Computed values

Calculations on HfNbC2 [Pmmn] with r2SCAN+SOC yield a mean density of states in a window of roughly ±0.2 eV centred on E$_F$ of 0.292 states/eV per atom. Calculations on Ir$_2$CuNi [I$\bar{4}$m2] with r²SCAN yield a mean density of states in a window of roughly ±0.2 eV centred on E$_F$ of 0.889 states/eV per atom and a mean Fermi speed of 3.240 10⁵ m/s. Calculations on Ir$_3$Co [Pm$\bar{3}$m] (with the lattice vectors of Ir$_3$Rh) with LDA yield a mean density of states in a window of roughly ±0.2 eV centred on E$_F$ of 1.558 states/eV per atom and a maximum atom-resolved spin moment of 0.000 μ_B. With PBEsol, we obtain for SrMgAg2In2 [P-3m1] a mean density of states in a window of roughly ±0.2 eV centred on E$_F$ of 0.428 states/eV per atom. Calculations on zirconium ditelluride [R$\bar{3}$m] (under biaxial strain of -1% in the (0001) plane) with BEEF-vdW yield a mean density of states in a window of roughly ±0.2 eV centred on E$_F$ of 0.316 states/eV per atom, a mean Fermi speed of 4.624 10⁵ m/s, a ΔE vs. the undeformed cell of 1.358 meV atom⁻¹ and a ⟨σ$_∥$⟩ (tension positive) of -0.579 GPa. With PBEsol+SOC, we obtain for TaIrRhNi [Pmmm] a mean density of states in a window of roughly ±0.2 eV centred on E$_F$ of 0.815 states/eV per atom. With PBEsol, we obtain for Pb$_2$CdSnTe$_4$ [P4mm] (under biaxial strain of -0.8% in the (110) plane) a mean density of states in a window of roughly ±0.2 eV centred on E$_F$ of 0.132 states/eV per atom, a ΔE vs. the undeformed cell of 1.646 meV atom⁻¹ and a ⟨σ$_∥$⟩ (tension positive) of -1.074 GPa. With WC, we obtain for Nb$_3$Se [Pm$\bar{3}$n] a mean density of states in a window of roughly ±0.2 eV centred on E$_F$ of 0.629 states/eV per atom. With WC, we obtain for MoCu$_3$ [P4/mmm] a mean density of states in a window of roughly ±0.2 eV centred on E$_F$ of 0.498 states/eV per atom and a mean Fermi speed of 5.366 10⁵ m/s. With TM, we obtain for LaNiRuGe$_2$ [I$\bar{4}$m2] a mean density of states in a window of roughly ±0.2 eV centred on E$_F$ of 0.527 states/eV per atom. With r2SCAN+SOC, we obtain for TaNbCSn [P$\bar{3}$m1] (with the lattice vectors of VNbCSn) a mean density of states in a window of roughly ±0.2 eV centred on E$_F$ of 0.370 states/eV per atom. With PBEsol, we obtain for VPt [P4/mmm] a mean density of states in a window of roughly ±0.2 eV centred on E$_F$ of 0.685 states/eV per atom and a mean Fermi speed of 4.619 10⁵ m/s. With PBEsol, we obtain for Hf$_2$ZnN [R$\bar{3}$m] (under biaxial strain of +2.4% in the (0001) plane) a mean density of states in a window of roughly ±0.2 eV centred on E$_F$ of 0.398 states/eV per atom, a mean Fermi speed of 4.446 10⁵ m/s, a ΔE vs. the undeformed cell of 15.13 meV atom⁻¹ and a ⟨σ$_∥$⟩ (tension positive) of 6.712 GPa. Calculations on PdCuGa2 [P4/mmm] with HSE06 yield a mean density of states in a window of roughly ±0.2 eV centred on E$_F$ of 0.186 states/eV per atom and a mean Fermi speed of 12.63 10⁵ m/s. Calculations on BeZn$_2$ [I4/mmm] with LAK yield a mean density of states in a window of roughly ±0.2 eV centred on E$_F$ of 0.234 states/eV per atom. Calculations on Mn$_5$Pt [Cmmm] with PBEsol+SOC (remark: doubtful: the run may have ended in a false, metastable or unconverged electronic or spin state) yield a mean density of states in a window of roughly ±0.2 eV centred on E$_F$ of 1.578 states/eV per atom, a maximum atom-resolved spin moment of 0.515 μ_B and a maximum absolute site-resolved orbital moment m$_{orb}$ of 0.015 μ_B. With HISS, we obtain for Ni3Si [Pm-3m] a mean density of states in a window of roughly ±0.2 eV centred on E$_F$ of 0.327 states/eV per atom and a mean Fermi speed of 2.089 10⁵ m/s. Calculations on MgSn$_2$ [R32] (with the lattice vectors of MgIn$_2$) with LDA (remark: doubtful) yield a mean density of states in a window of roughly ±0.2 eV centred on E$_F$ of 0.455 states/eV per atom. Calculations on TiW$_2$CN$_2$ [Amm2] with BLYP yield a mean density of states in a window of roughly ±0.2 eV centred on E$_F$ of 0.077 states/eV per atom. Calculations on CaGa$_3$Al$_4$ [P4/mmm] (with the lattice vectors of SrGa$_3$Al$_4$) with LDA yield a mean density of states in a window of roughly ±0.2 eV centred on E$_F$ of 0.274 states/eV per atom. Calculations on YCdGa [P63mc] (at 4 GPa) with r²SCAN yield a mean density of states in a window of roughly ±0.2 eV centred on E$_F$ of 0.134 states/eV per atom. Calculations on Sc$_6$TaVO$_2$ [Fm$\bar{3}$m] with r²SCAN yield a mean density of states in a window of roughly ±0.2 eV centred on E$_F$ of 0.873 states/eV per atom, a spin polarization ratio near the Fermi energy of -30.10 % and a maximum atom-resolved spin moment of 2.999 μ_B. Calculations on TaGe [I4$_1$md] with SCAN yield a mean density of states in a window of roughly ±0.2 eV centred on E$_F$ of 0.808 states/eV per atom and a mean Fermi speed of 2.422 10⁵ m/s. Calculations on CdIrZn$_2$ [I$\bar{4}$m2] with WC yield a mean density of states in a window of roughly ±0.2 eV centred on E$_F$ of 0.344 states/eV per atom and a mean Fermi speed of 6.481 10⁵ m/s.